## Fe2CoPd (P4/mmm), (110) surface, 5.7 Å film
PBE results
E_vac − E_F: 4.7 eV

## ZnWO4 (P2/c), (001) surface, 12.3 Å film
r2SCAN results
mean nearest-neighbour (NN) spacing: 1.856 Å
z_max − z_min of the slab's atomic positions: 11.95 Å
min. internuclear distance: 1.765 Å

## HfTi3N2 (Amm2)
r2SCAN results
length of lattice vector a: 3.088 Å
lattice parameter b: 7.008 Å
cell parameter along the c axis: 7.252 Å
mass per unit volume: 7.410 g cm⁻³
mean nearest-neighbour (NN) spacing: 2.104 Å
min. internuclear distance: 2.083 Å

## Al₂Ru (I4/mmm), Hᵢ⁰, 27-atom host supercell, Al-rich regime
r2SCAN results
formation energy E_f: 1.1 eV

## Ba2TiMnO6 (Fm-3m)
PBEsol results
remark: not the ground state
largest local magnetic moment (spin contribution): 2.586 μB

## ordered Cd₀.₅Hg₀.₅Te(1 1 0) surface (Pmc2₁), slab thickness = 4.0 Å
r2SCAN results
mean nearest-neighbour (NN) spacing: 2.772 Å
z_max − z_min of the slab's atomic positions: 2.110 Å
min. internuclear distance: 2.770 Å

## TiAl2 (Cmmm)
LDA results
D(E) averaged from about 0.4 eV below to about 0.4 eV above E_F: 0.491 states/eV per atom

## Al₆Te₃Se₂S, atomically thin sheet
LAK results
remark: doubtful: it includes the strain energy of another functional's geometry
ΔH_f: -0.6 eV per atom